Simulation summary

r2SCAN+rVV10 gives a surface N atom (bonded to 2 H, and to O of the adsorbate; donating an H bond to O; 2.0 Å above the adsorbate-free surface's top heavy atom) beside reacted O3 (split into HO2 (with H from the slab, on Hf) and H2NO (with NH2 from the slab, with no bond to the surface)) on aminated monoclinic HfO2(001) (bridging NH2: 3.8 nm⁻², bridging OH: 3.8 nm⁻²) (coverage 0.95 per nm²) (remark: the surface is metastable, as it has a lower form; other products may be lower) a length of the shortest nitrogen–hydrogen bond of 1.03 angstrom, a longest N–H bond of 1.08 angstrom, a bond length between surface N and adsorbate O of 1.22 angstrom and a H-to-acceptor separation in the H bond donated to oxygen of 1.54 angstrom.
r2SCAN+rVV10 predicts that a surface N atom (bonded to 2 H and 3 Ti; donating an H bond to Cl, donating an H bond to N; 0.2 Å above the adsorbate-free surface's top heavy atom) beside intact adsorbed AlMe2Cl on TiN(111) with a full NH adlayer extending the nitrogen sublattice (coverage 1.08 per nm²) (remark: an idealized termination; a bond of the surface opens) has a length of the shortest nitrogen–hydrogen bond of 1.02 angstrom, a longest N–H bond of 1.03 angstrom, a length of the shortest nitrogen–titanium bond of 2.12 angstrom, a longest N–Ti bond of 2.26 angstrom, a H-to-acceptor separation in the H bond donated to chlorine of 2.36 angstrom and a H-to-acceptor separation in the H bond donated to nitrogen of 2.27 angstrom.
r2SCAN+rVV10 predicts that an N atom (bonded to 3 H, and to Si of the surface; donating an H bond to N) of intact adsorbed NH3 on amorphous Si3N4 with 4.3 F and 4.3 NH per nm² (coverage 0.86 per nm²) (remark: one small patch, and a learned potential made the glass; the surface is metastable, as it has a lower form) has a length of the shortest nitrogen–hydrogen bond of 1.01 angstrom, a longest N–H bond of 1.02 angstrom, a nitrogen–silicon bond distance to the surface of 2.01 angstrom, a H-to-acceptor separation in the H bond donated to nitrogen of 2.07 angstrom and a Δz above the uppermost heavy atom of the adsorbate-free surface of 0.1 angstrom.
r2SCAN+rVV10 predicts that a surface N atom (bonded to 2 H and Si, and to Ga of the adsorbate; donating an H bond to N; 0.1 Å below the adsorbate-free surface's top heavy atom) beside intact adsorbed GaMe3 on NH2/H-terminated Si(100)-(2×1) (one of each per dimer, all NH2 on the same side of the dimer row) (coverage 0.85 per nm²) has a length of the shortest nitrogen–hydrogen bond of 1.02 angstrom, a longest N–H bond of 1.03 angstrom, a d(N–Si) of 1.81 angstrom, a bond length between surface N and adsorbate Ga of 2.15 angstrom and a H-to-acceptor separation in the H bond donated to nitrogen of 2.28 angstrom.